## bond scission of adsorbed SiCl4 that gives SiCl3* and Cl* on ruthenium (0001)
r2SCAN+rVV10//rev-vdW-DF2 results
remark: not checked against measurements
reaction energy (each species adsorbed separately): -2.58 eV